compound & space group & case & method & remark & result & observed \\
\hline
RuLuSr$_{2}$O$_{6}$ & P4/mmm & - & r²SCAN & not the ground state & density 6.605 g/cm³; mean distance to the nearest neighbour 2.168 Å; lattice constant a 4.114 Å; lattice constant c 8.130 Å; mean distance from the Lu site to its 6 nearest neighbours 2.098 Å & - \\
AlGa$_{2}$BiN$_{4}$ & I$\bar{4}$ & - & r²SCAN & - & density 6.835 g/cm³; mean distance to the nearest neighbour 1.990 Å; lattice constant a 4.755 Å; lattice constant c 9.274 Å; mean distance from the Bi site to its 4 nearest neighbours 2.329 Å & - \\
Cu$_{7}$LiO$_{4}$ & C2/m & - & r²SCAN & - & density 5.612 g/cm³; mean distance to the nearest neighbour 1.832 Å; lattice constant a 5.996 Å; lattice constant b 6.015 Å; lattice constant c 8.464 Å; β of the conventional cell 90.77 ° & - \\
C$_{3}$O$_{2}$ & Cmce & - & r2SCAN+D3(BJ) & - & density 1.583 g/cm³; mean distance to the nearest neighbour 1.189 Å; lattice constant a 5.850 Å; lattice constant b 4.943 Å; lattice constant c 9.874 Å; mean distance from the O site to its first shell of neighbours 1.169 Å & - \\
Cr$_{2}$Ti$_{2}$HfN$_{5}$ & R3m & R3m ordering, 20% unlike pairs & PBEsol & - & density 7.898 g/cm³; mean distance to the nearest neighbour 2.090 Å & - \\
CuInSe2 & C2/m & - & PBEsol & - & density 6.907 g/cm³; mean distance to the nearest neighbour 2.543 Å; lattice constant a 13.40 Å; lattice constant b 7.681 Å; lattice constant c 7.651 Å; β of the conventional cell 124.8 ° & CuInSe2 (chalcopyrite, I-42d): density 5.77 g/cm³ \\
MoCrN$_{2}$ & P4/mmm & - & PBEsol & - & density 7.870 g/cm³; mean distance to the nearest neighbour 2.089 Å; lattice constant a 2.981 Å; lattice constant c 4.179 Å; mean distance from the Cr site to its 6 nearest neighbours 2.102 Å & - \\
Pt$_{4}$MgEu$_{3}$ & P4/mmm & - & PBEsol & - & density 12.97 g/cm³; mean distance to the nearest neighbour 2.941 Å; lattice constant a 3.423 Å; lattice constant c 13.77 Å; mean distance from the Mg site to its 8 nearest neighbours 2.803 Å & - \\
SnCdCu$_{2}$SeTe$_{3}$ & Ama2 & - & r²SCAN & - & density 5.903 g/cm³; mean distance to the nearest neighbour 2.562 Å; lattice constant a 8.719 Å; lattice constant b 8.698 Å; lattice constant c 12.17 Å & - \\
NbMoRuIr & F-43m & - & PBEsol & - & density 13.27 g/cm³; mean distance to the nearest neighbour 2.696 Å; lattice constant a 6.226 Å; mean distance from the Ir site to its 8 nearest neighbours 2.696 Å & - \\
ordered Rb$_{2}$Zr$_{0.5}$Ti$_{0.5}$As$_{2}$ & I222 & - & HSE06 & - & density 3.616 g/cm³; mean distance to the nearest neighbour 2.912 Å; lattice constant a 6.750 Å; lattice constant b 7.619 Å; lattice constant c 13.94 Å; mean distance from the As site to its 2 nearest neighbours 2.544 Å & - \\
Pt$_{3}$VSe$_{4}$Te$_{4}$ & P3m1 & magnetic moments reversed on every other (10$\bar{1}$0) plane & r2SCAN+D3(BJ) & - & density 8.810 g/cm³; mean distance to the nearest neighbour 2.605 Å & - \\
Ir$_{3}$Mo & I4/mmm & - & r²SCAN & - & density 19.22 g/cm³; mean distance to the nearest neighbour 2.736 Å; lattice constant a 3.881 Å; lattice constant c 7.716 Å; mean distance from the Ir site to its 12 nearest neighbours 2.739 Å & - \\
Sn$_{4}$Rh$_{4}$La$_{3}$ & Immm & - & r²SCAN & - & density 8.233 g/cm³; mean distance to the nearest neighbour 2.812 Å; lattice constant a 4.322 Å; lattice constant b 4.481 Å; lattice constant c 27.14 Å; mean distance from the Sn site to its first shell of neighbours 2.640 Å & - \\
AlPtScGe & Cmcm & - & PBEsol & - & density 8.330 g/cm³; mean distance to the nearest neighbour 2.584 Å; lattice constant a 3.297 Å; lattice constant b 18.87 Å; lattice constant c 4.353 Å; mean distance from the Sc site to its 14 nearest neighbours 3.046 Å & - \\
CdSr$_{2}$SeO$_{6}$ & Fm$\bar{3}$m & - & HSE06 & - & density 6.019 g/cm³; mean distance to the nearest neighbour 2.038 Å; lattice constant a 7.992 Å; mean distance from the Sr site to its 12 nearest neighbours 2.833 Å & - \\
Hf3WCo2Ge3 & Amm2 & - & PBEsol & - & density 12.65 g/cm³; mean distance to the nearest neighbour 2.517 Å; lattice constant a 3.648 Å; lattice constant b 11.20 Å; lattice constant c 6.777 Å; mean distance from the Hf site to its 11 nearest neighbours 2.855 Å & - \\
ordered AgBS$_{1.5}$Se$_{0.5}$ & P1 & P1 ordering, 42% unlike pairs & HSE06 & - & density 5.110 g/cm³; mean distance to the nearest neighbour 2.108 Å; lattice constant a 5.474 Å; lattice constant b 5.838 Å; lattice constant c 9.927 Å & - \\
Ca$_{3}$C & Cmme & - & r²SCAN & - & density 1.906 g/cm³; mean distance to the nearest neighbour 2.731 Å; lattice constant a 6.386 Å; lattice constant b 20.06 Å; lattice constant c 3.599 Å; mean distance from the Ca site to its first shell of neighbours 3.416 Å & - \\
CdSn3S4 & R-3m & - & r²SCAN & - & density 5.268 g/cm³; mean distance to the nearest neighbour 2.849 Å; lattice constant a 4.061 Å; lattice constant c 79.01 Å; mean distance from the S site to its 6 nearest neighbours 2.866 Å & - \\
NiPt$_{2}$IrMo$_{4}$ & Amm2 & - & r²SCAN & - & density 14.50 g/cm³; mean distance to the nearest neighbour 2.720 Å; lattice constant a 4.456 Å; lattice constant b 5.494 Å; lattice constant c 9.586 Å; mean distance from the Ir site to its 12 nearest neighbours 2.748 Å & - \\
Sn3STe2 & Cm & - & r²SCAN & - & density 5.838 g/cm³; lattice constant a 7.913 Å; lattice constant b 4.370 Å; lattice constant c 10.59 Å; β of the conventional cell 91.50 °; mean distance from the Sn site to its first shell of neighbours 3.117 Å & - \\
L12 Ru$_{3}$Nb & - & -1.2% strain applied along the [110] axis & r²SCAN & - & density 11.36 g/cm³; mean distance to the nearest neighbour 2.707 Å; shortest distance from Nb to its first shell of neighbours 2.707 Å; longest distance from Nb to its first shell of neighbours 2.742 Å; mean transverse strain 0.367 % & - \\
Cu$_{3}$Ag$_{2}$ & R$\bar{3}$m & - & r²SCAN & - & density 9.653 g/cm³; mean distance to the nearest neighbour 2.579 Å; lattice constant a 2.741 Å; lattice constant c 32.24 Å; mean distance from the Ag site to its 12 nearest neighbours 2.788 Å & - \\